When the reaction C6H5FN* + H* → FC6H4NH2 at a full inhibitor layer of FC6H4NH2 (bound by FC6H4NH2 + OH* → C6H5NF* + H2O; 3.3 per nm²) on OH-terminated amorphous HfO₂ (6.7 OH nm⁻²) (slab cell with a surface area of 1.19 nm²) is calculated with transition-state theory on HSE06-D3(BJ)//r²SCAN+rVV10 (remark: r2SCAN+rVV10 missed its lab check on layers' densities and losses; one patch of a glass that a learned potential made; with estimated vibrations), the log10 of the forward reaction rate constant in s⁻¹, T = 250 °C is 2.6.
When the reaction C4H10O3P* + H* → C4H10 + HO3P* at a full inhibitor layer of butylphosphonic acid (bound by BuPO3H2 + OH* → PC4H10O3* + H2O; 1.4 per nm²) on amorphous WO3 with 4.1 OH per nm² (a model of tungsten's native oxide) (1.46 nm² cell) is calculated with transition-state theory on ωB97M-V//r²SCAN+rVV10 (remark: r2SCAN+rVV10 missed its lab check on layers' densities and losses; a lower path may exist; one patch of a glass that a learned potential made; with estimated vibrations), the log10 of the forward reaction rate constant in s⁻¹, T = 250 °C is -14.1.